Task: estimate the LDA result for S at the Cl position (site 2 of 2) in hexagonal NiCl2 (nickel(II) chloride) [P63mc, hexagonal] (site fraction 1/16).
Answer: computed E_gap (HOMO-LUMO) 0.000 eV

Q: What does PBEsol give for tetragonal Co2RhSc3 [P4/mmm, tetragonal]?
A: The θD from the mean sound velocity is 415.3 K.

Task: estimate the vdW-DF2 result for the (0 1 0) surface of orthorhombic BeGeN2 [Pna21, orthorhombic] (thickness t = 11.8 Å) (remark: doubtful: it includes the strain energy of another functional's geometry).
Answer: surface formation energy 1.86 J/m²

Task: estimate the PBEsol result for the (001) surface of VPd2NiGe2 [P21/m] (14.4 Å film).
Answer: mean NN distance 2.446 Å, slab thickness between the outermost nuclei 13.75 Å and closest atom–atom distance 2.352 Å

Task: estimate the WC result for a (001)-oriented film of MoTa (approximately 11 Å thick, {110} in cubic notation).
Answer: mean density of states in a window of roughly ±0.2 eV centred on EF 0.757 states/eV per atom

Task: estimate the r2SCAN result for Cl at the O position (next to 2 Hf and 1 Ti) in tetragonal HfTiO4 (hafnium titanate) [P-421m, tetragonal] (site fraction 1/16).
Answer: lattice parameter a 4.798 Å, c 6.261 Å, ⟨dNN⟩ (dopant site, 3-fold coordination) 2.456 Å and relative change in mean atomic volume 5.109 %

Q: What does HSE06 give for In2Al [C2/c]?
A: The mean density of states in a window of roughly ±0.2 eV centred on EF is 0.387 states/eV per atom.

Q: What does HSE06 give for the (11-20) surface of rhombohedral MoTa2HfC3 [R3m, rhombohedral] (thickness t = 7.8 Å) (remark: doubtful: it includes the strain energy of another functional's geometry)?
A: The surface formation energy is 3.58 J/m².